According to PET-OMat-S (machine-learned potential), the magnesium zinc oxide Mg₂ZnO₃ (P3̄m1) (+3% biaxial strain in the (0001) plane, other dimensions held) has an E_strain of 19.91 meV/atom and a ⟨σ∥⟩ (tension positive) of 10.25 GPa.

At the SevenNet-0 (machine-learned potential) level, the lead zirconium niobium oxide Pb₂ZrNbO₆ (P4/mmm) shows a formation energy from the elements of -2.2 eV atom⁻¹.